Simulation summary

SG4 predicts that PdCu4In in Cmmm has a volume of 13.5 Å³/atom.
MACE-MPA-0 (machine-learned potential) predicts that CuGe$_{2}$P$_{3}$ in Cm, monoclinic has a volume of 19.1 Å³/atom.